lone W atom on a substrate-free h-BN monolayer with a four-atom hole left by taking out one N and its three nearest neighbours; r2SCAN+rVV10 (remark: this method missed its lab check); binding energy at the most stable site, relative to the free atom (positive = bound): 11.95 eV; penetration transition-state energy vs. free atom: -11.90 eV; E_f at the lowest-energy site (μ_W = bulk W): -3.59 eV; transition-state energy for passing through the sheet, relative to bulk W: -3.54 eV; lowest-energy-site energy with respect to an adatom on the pristine monolayer: -11.61 eV; energy of the penetration transition state referenced to the adatom on the pristine sheet: -11.56 eV
native oxide of Co metal (wurtzite CoO(0001) model, 5.7 bridging OH groups per nm²), tricarbonyl(trimethylenemethane)ruthenium adsorbed on a full inhibitor layer of acetylacetone (enol) (bound by Hacac + OH* → C5H7O2* + H2O; 2.8 per nm²), less one molecule per cell,, A = 1.40 nm² per cell; r2SCAN+rVV10; nearest-neighbor distance from the molecule's O to surface Co: 2.85 Å; vertical distance of the precursor's Ru above the undisturbed layer's highest heavy atom: 1.1 Å; net Bader charge of the adsorbed molecule: -0.05 e